Calculated properties

Compound & Symmetry & System & Theory & Remark & Result \\
\hline
Au$_{2}$CaMg$_{2}$ & P2/m & - & r2SCAN+rVV10 & - & density of states within about 0.4 eV of the Fermi energy 0.428 states/eV per atom \\
Au$_{2}$SnU & R-3m & - & DFT (LDA) & - & density of states within about 0.4 eV of the Fermi energy 1.884 states/eV per atom; largest atomic spin magnetic moment 1.927 μ_B \\
Bi$_{5}$GePt$_{3}$ & P31m & (10-10) slab, 22.7 Å thin film & DFT-r2SCAN & - & mean distance to the closest neighbouring atom 2.634 Å; extent of the slab's atomic coordinates along the surface normal 21.20 Å; shortest nearest-neighbor distance 2.423 Å \\
CaLa$_{2}$O$_{6}$Zr & R-3 & (11-20) slab, 6.0 Å thin film & DFT-PBEsol & doubtful: this method may have relaxed the cell to another structure than the given one & surface energy per unit area 0.89 J m⁻² \\
NbS$_{8}$Sn$_{3}$ & P3m1 & S-site Br (site 3 of 8), 1 of 24 replaced & BEEF-vdW & - & density of states within about 0.4 eV of the Fermi energy 0.323 states/eV per atom \\
Rh$_{2}$SrZn$_{2}$ & I4/mmm & (100) slab, 8.5 Å thin film & DFT-HSE06 & doubtful: it includes the strain energy of another functional's geometry & surface energy per unit area 1.12 J m⁻² \\
Rh3Pd & I4/mmm & (100) surface, 5.7 Å film & DFT-r2SCAN & - & mean distance to the closest neighbouring atom 2.646 Å; extent of the slab's atomic coordinates along the surface normal 3.824 Å; shortest nearest-neighbor distance 2.623 Å \\
Ca2Ga2O5 & Ima2 & - & DFT-PBEsol & - & electron band mass 0.31 m_0 \\